Calculated properties

DFT-r2SCAN run on Nb5Au4Si4 in I4/m finished: colour CIELAB (L*) = 76, colour CIELAB (a*) = 1, colour CIELAB (b*) = 1, colour CIELAB (C*) = 1